Calculated properties

compound	system	functional	B-Br distance (bond that the reaction breaks) [Å]	B-Br Mayer bond order (bond that the reaction breaks)	H-N distance (bond that the reaction breaks) [Å]	H-N Mayer bond order (bond that the reaction breaks)	B-N distance (bond that the reaction forms) [Å]	B-N Mayer bond order (bond that the reaction forms)
the reactant complex of the gas-phase protolysis BBr2NH2 + NH3 → BBr(NH2)2 + HBr	singlet	ωB97X-D3(BJ)	2.02	1.13	1.02	0.94	1.64	0.77